| Formula | Symmetry | Case | Theory | Remark | Calculated band gap Eg [eV] | experiment |
|---|---|---|---|---|---|---|
| Ba2ZrS2Te2 | #139 | - | PBE0-1/3 | - | 1.71 | - |
| C10H10O4Te2 | #2 | 1 GPa | GW (G₀W₀@r²SCAN) | - | 4.45 | - |
| Li8Pb | I4/mmm | - | HSE | - | 0.00 | - |
| ZnSiPSb | #9 | - | HSE | - | 1.48 | - |
| ordered Cs0.5Rb0.5CdSb0.5As0.5 | #38 | - | r²SCAN | - | 0.19 | - |
| intermetallic CuInSn | #129 | - | r²SCAN | - | 0.00 | - |
| carbon dioxide | #15 | 1.5 GPa | revM11 | - | 13.59 | - |
| sodium plutonium oxide Na3PuO4 | #69 | biaxial ε∥ = +3.6%, (001) plane | GGA-PBEsol | doubtful | 0.00 | - |
| intermetallic Fe3Ir | #194 | under biaxial strain of +3% in the (0001) plane, other dimensions fixed | revTPSS | - | 0.00 | - |
| Yb4As2O | #139 | - | PBE0 | 4f levels left out | 2.23 | - |
| nickel niobate | #65 | - | HSE | not the ground state | 2.69 | NiNb2O6 (columbite-type orthorhombic, Pbcn): band gap = 2.2 eV |
| SrNiRuGe2 | I-4m2 | +1.6% biaxial strain in the (100) plane | HSE | - | 0.00 | - |
| ordered LaPd2Ga0.5Al1.5 | #115 | ε_[001] = -2.4%, uniaxial | r²SCAN+SOC | - | 0.00 | - |
| stibivanite (Sb2VO5) | #15 | FM | HSEsol | - | 3.25 | - |
| Ca2HgO2Br2 | #12 | - | HSE | - | 4.15 | - |
| hafnium aluminum germanide HfAlGe | #63 | under biaxial strain of +1.5% in the (001) plane, other dimensions fixed | SOGGA | - | 0.00 | - |
| intermetallic Nb3Ni2 | #194 | fixed Nb3Pt2 cell | DFT-LDA | - | 0.00 | - |
| ordered Mg0.25Cd0.25Zn0.5S | #121 | - | r²SCANh | - | 3.21 | - |
| calcium manganese oxide CaMnO2 | #59 | 2 GPa | HSE | - | 2.93 | - |
| Cu2HgSnSSe3 | Amm2 | - | GGA-PBEsol | - | 0.00 | - |
| ordered InSe1.25S0.75 | #8 | Cm chemical order, 40% hetero-pairs | DD-RSH-CAM | - | 1.20 | - |
| platinum germanide Pt3Ge | #194 | - | HSE | - | 0.00 | - |
| C6H8Cl2N2Pd | #13 | biaxial ε∥ = +2%, (010) plane | B3LYP | - | 3.36 | - |
| MgHCl | #194 | - | DFT-LDA | - | 2.65 | - |